crystal, symmetry, system, functional, remark, result
TiRhCoTl, F4̄3m, -, r²SCAN, -, bulk modulus B_0 162 GPa
Xe, R3̄m, at 4 GPa, PET-OMat-S+D3(BJ) (machine-learned potential), -, atomic volume 40 Å3/atom
Sc₄SiTe₃, Pm3̄m, -, GAM, -, formation enthalpy -0.4 eV atom⁻¹
AgCu, P4/mmm, "[100] axis strained by +2%, remaining dimensions unchanged", MN12-SX, -, computed bandgap energy 0.0 eV
Rb₂Li₂SeTe, P4mm, -, vdW-DF3-opt1, -, atomic volume 28 Å3/atom
Lu₂AlNbO₇, Cm, -, HSEsol, -, computed bandgap energy 5.7 eV
Hf₃TaN, Pm3̄m, -, r²SCAN, -, N(E) within ~0.2 eV of E_F 0.505 states/eV per atom
BeCu₂SiS₄, I4̄, -, HSE, -, relative energy vs. I4̄2m ordering -38.97 meV/atom
AgAuGa₂Se₄, I4̄, -, GGA-PBEsol, -, atomic volume 24 Å3/atom
GaAl₄BP₆, Cm, uniaxially strained by +2% along [010], HSE, -, computed minimum vertical band gap 1.846 eV; orientationally averaged effective hole mass (harmonic average) 0.410 mₑ
Sr₃Sb₂P, P6̄2m, -, LDA, doubtful: it includes the strain energy of another functional's geometry, formation enthalpy -1.0 eV atom⁻¹
reidite (ZrSiO₄), -, at 4 GPa, HSE, -, computed minimum vertical band gap 6.210 eV; optical transition energy (median) 11.80 eV